Within HSE06 with spin–orbit coupling, NaZnAs [P4/nmm] is found to have an intrinsic electron or hole concentration at 600 K of 2.4e+14 per cm³ and an intrinsic electron or hole concentration at 900 K of 2.7e+16 per cm³.

Within r2SCAN+rVV10, 1L-GaTe supported on Tl (0001) is found to have a vacuum level shift on adding the 2D layer of 0.347 eV.

Within r2SCAN meta-GGA, AuFe2Sc5 [I4/mcm] is found to have a mean spins by Hirshfeld partitioning (Fe) of 2.05 μB.

RhPt4 [I4/m] was studied in r2SCAN meta-GGA, where its electric field gradient (EFG) V_zz at rhodium nuclei equals -0.13 ×10²¹ V/m², its electric field gradient (EFG) V_zz at platinum nuclei equals -1.13 ×10²¹ V/m² and its asymmetry parameter η of the Pt EFG tensor equals 0.69.

Within r2SCAN with HSE06 band edges, O_i in cubic scandium(III) oxide (under the most favorable growth conditions for the defect) is found to have a defect formation energy of the +2 charge state for E_F at the valence band edge of 1.25 eV and a defect formation energy of the +1 charge state for E_F at the valence band edge of 1.47 eV.

MnNi3ScZr [R3m] was studied in r2SCAN with spin–orbit coupling, where its zirconium orbital moment m_orb for S ∥ c equals -0.015 μ_B, its manganese orbital moment m_orb for S ∥ c equals 0.010 μ_B, its orbital moment per Sc atom (M ∥ a) equals -0.007 μ_B and its orbital moment per Zr atom (M ∥ a) equals -0.013 μ_B.

Within HSE06 hybrid DFT, BaO6PdSb [P312] is found to have a calculated band gap of 0.54 eV.

Se_O in polar orthorhombic hafnium dioxide [Pca21] (Wyckoff position 4a at (0.13, 0.43, 0.36), chemical potentials most favourable to the defect) was studied in r2SCAN with HSE06 band edges (remark: further charges may be stable), where its defect formation energy of the +2 charge state for E_F at the valence band edge equals -0.41 eV and its defect formation energy of the +1 charge state for E_F at the valence band edge equals 1.64 eV.

IrO8Pt3 [P63mc] was studied in r2SCAN meta-GGA, where its electric field gradient (EFG) V_zz at iridium nuclei equals 26.1 ×10²¹ V/m², its asymmetry parameter η of the Ir EFG tensor equals 0.00, its abs(C_Q) for Ir equals 516 MHz and its highest-frequency Ir NQR line equals 258 MHz.

F_i in tetragonal yttrium oxide fluoride [P4/nmm] (under the most favorable growth conditions for the defect) was studied in r2SCAN with HSE06 band edges (remark: further charges may be stable), where its defect formation energy at mid-gap equals 0.02 eV.

Gold-197 Mössbauer spectra of AuGaLa4 [P21/m] was studied in r2SCAN meta-GGA, where its Au Mössbauer ΔE_Q equals 3.04 mm/s, its electric field gradient (EFG) V_zz at gold nuclei equals 28.5 ×10²¹ V/m² and its asymmetry parameter η of the Au EFG tensor equals 0.18.

Within r2SCAN with spin–orbit coupling, CrCuS4Zr [P2/m] is found to have a magnetocrystalline anisotropy coefficient of 0.035 MJ/m³ and a MCA energy of 0.028 meV per magnetic atom.

Pr_Ca in Ca3(BO3)2 (tricalcium diborate) [R-3c] (under the most favorable growth conditions for the defect) was studied in r2SCAN with HSE06 band edges, where its defect formation energy at mid-gap equals -0.43 eV.

Within r2SCAN meta-GGA, BiInO6Ru [P-31c] is found to have a magnetic ordering (Curie) temperature of 85 K, a mean-field transition temperature T_MF of 106 K and a Curie–Weiss temperature of 106 K.

Negative charge carriers (e⁻) in BiSb3Te6 [R3m] was studied in r2SCAN with spin–orbit coupling (remark: The undoped crystal's own electrons and holes change the coefficient by 10 μV/K or more up to 10¹⁹ per cm³ at 300 K, up to 10¹⁹ at 600 K and up to 10²⁰ at 900 K, and the second set's often at heavier doping and lower temperature too. Those values, of which some even have their sign reversed, hang on the gap, and on giving electrons and holes the same relaxation time. r2SCAN usually makes a gap too narrow. HSE06 gives these bands a gap of 0.13 eV), where its thermoelectric power (TEP) at 900 K with doping of 1e+19 per cubic centimetre equals 25 uV/K and its thermoelectric power (TEP) at 900 K with doping of 1e+21 per cubic centimetre equals -93 uV/K.

Within r2SCAN meta-GGA, gold-197 Mössbauer spectra of Au2Co2Zr5 [Cmce] is found to have an Au Mössbauer ΔE_Q of -2.38 mm/s, an electric field gradient (EFG) V_zz at gold nuclei of -22.1 ×10²¹ V/m² and an asymmetry parameter η of the Au EFG tensor of 0.29.

Ir3Ni [P4/mmm] was studied in r2SCAN with spin–orbit coupling, where its nickel orbital moment m_orb for S ∥ c equals 0.022 μ_B and its orbital moment per Ni atom (M ∥ a) equals 0.015 μ_B.

CaMgPt2Sc [I-4m2] was studied in r2SCAN meta-GGA, where its electric field gradient (EFG) V_zz at platinum nuclei equals -23.4 ×10²¹ V/m² and its asymmetry parameter η of the Pt EFG tensor equals 0.66.

F2O2Rb3 [Immm] was studied in r2SCAN shifted to the HSE06 gap, where its direct absorption onset at α = 10 μm⁻¹ equals 7.44 eV.

The 193Ir Mössbauer spectrum of NiIr2Te4 [Fd-3m] was studied in r2SCAN meta-GGA, where its Ir Mössbauer ΔE_Q equals -0.70 mm/s, its electric field gradient (EFG) V_zz at iridium nuclei equals -4.55 ×10²¹ V/m² and its asymmetry parameter η of the Ir EFG tensor equals 0.00.

Ti0.9Ca0.1O1.9/GaN was studied in r2SCAN with hybrid band edges (remark: a learned potential made the glass; this method failed a lab check: barrier for electrons), where its electron injection barrier equals 0.746 eV.

K2B12H12 [Fm-3] (at 300 K) was studied in r2SCAN meta-GGA, where its percentage of the inverse lifetime of heat-carrying phonons due to four-phonon collisions equals 28 and its percentage of κ_lat carried by phonon coherences equals 18.

Ag2AuBa8Rh [P2/m] was studied in r2SCAN meta-GGA, where its electric field gradient (EFG) V_zz at gold nuclei equals 7.45 ×10²¹ V/m² and its asymmetry parameter η of the Au EFG tensor equals 0.88.

Within r2SCAN with spin–orbit coupling, LaPt2 [P6/mmm] is found to have a magnetocrystalline anisotropy coefficient of 1.24 MJ/m³, a MCA energy of 0.27 meV per magnetic atom and a magnetization due to electron spin of 0.05 T.